{"formula": "zinc-blende InAs", "sg": "F-43m", "case": "neutral V_In, 32-atom cell, As-rich", "xc": "MACE-MPA-0 (machine-learned potential)", "formation enthalpy [eV]": 1.35}